CsSc2F7 (Cmmm); r2SCAN+rVV10; B0 88 GPa
Sr6FeRh3O12 (R32); r2SCAN+U; B0 127 GPa
As4Mn3Rh (P2/m); r²SCAN; B0 90 GPa
MnNi2 (Cmmm); r²SCAN; B0 176 GPa